{"compound": "Mo2C (molybdenum hemicarbide)", "space_group": "Pbcn, orthorhombic", "system": "Mn diffusing interstitially, setting with a shortest and b longest", "method": "PBEsol on r²SCAN geometries", "local magnetic moment on Mn in the most stable configuration [Bohr magnetons]": 0}
{"compound": "HfO2", "space_group": "Pca21", "system": "Ta on Hf's site, charge -1, spin 1, about C1 symmetry, nucleus: O with 3 Hf at 2.03 to 2.14 Å, 3.54 Å from the atom with the most spin", "method": "hybrid DFT (HSE06)", "remark": "the electron may be partly the host's own", "net p-electron spin within the atom's projector augmented-wave sphere [electrons]": 0.007}
{"compound": "one Zr atom on free-standing monolayer 1T-SnS2 with two S vacancies, one in each face and as close as they can be", "method": "r²SCAN+rVV10", "remark": "this method missed its lab check; a lower state that displaces an atom of the sheet isn't counted", "E_ads at the most favorable site, referenced to the isolated atom, positive for binding [eV]": 7.56, "energy at the most stable site relative to bulk Zr [eV]": -1.61, "energy of the most strongly bound site measured from the adatom state on the pristine sheet [eV]": -1.44}
{"compound": "gaseous Nb(C5H15N2Si)(NtBu)(NMe2)2 (C5H15N2Si has SMILES CN(C)[N-][Si](C)(C)C)", "system": "from the P21/c crystal, 8 f.u. per primitive cell, hypothetical, assumed isostructural with the Ta analogue", "method": "rev-vdW-DF2", "molecular dipole moment [D]": 2.27, "mean Nb–N bond distance [Å]": 2.057}
{"compound": "AlN (aluminium nitride)", "system": "H interstitial defect next to Al-site Ca, charge +1, spin 1/2, about C1 symmetry, nucleus: H with 1 N at 1.03 Å, part of the defect, 4.69 Å from the atom with the most spin", "method": "r²SCAN on HSE06 geometries", "isotropic hyperfine constant a of the ¹H nucleus [MHz]": 0.60, "T(¹H) (A∥ = A_iso + 2T) [MHz]": 0.91, "∫(ρ↑ − ρ↓) dV over the atom's Voronoi cell [electrons]": 0.001}
{"compound": "clean Si-Co-Si trilayer-terminated CoSi2(111)", "system": "Ti atom (in Br3Ti; bonded to 3 Br, and to 4 Si and 3 Co of the surface) of reacted TiBr4 (split into Br3Ti (on Co and Si) and Br (on Co and Si)), adsorbed at a surface density of 0.91 × 10¹⁴ per cm²", "method": "PBEsol ΔSCF on r²SCAN+rVV10 geometries", "remark": "not checked against measurements; other products may be lower; less sure for a transition metal in a compound", "work-function-corrected Ti 2p3/2 binding energy shift vs. Ti with 4 bonded Br neighbours in TiBr4 vapour (Φ of the adsorbate-free surface added) [eV]": -3.92}
{"compound": "clean Ge(001)-(2×1)", "system": "reaction SnCl2(g) → SnCl2* (addition to dangling bonds; the Sn atom bridges the two sites) at neighbouring atoms of two dimers in one row (bare Ge and bare Ge), surface supercell of 2.56 nm²", "method": "RPBE//r²SCAN+rVV10", "remark": "r2SCAN+rVV10 missed its lab check on barriers; a barrierless path may exist; a lower path may exist; the saddle may be that of another motion", "activation energy with respect to the adsorbed reactant [eV]": 0.35, "ΔE‡ measured from the infinitely separated reactants [eV]": -0.69}
{"compound": "anatase titanium(IV) oxide", "system": "Ti-site Mg, net magnetization 2 μB (q = +2), 1 μB (q = +1)", "method": "HISS", "remark": "the same atoms are lower as another defect; such values missed their lab check", "Eem^vert (e⁻ capture, initial q = +2) [eV]": 1.69}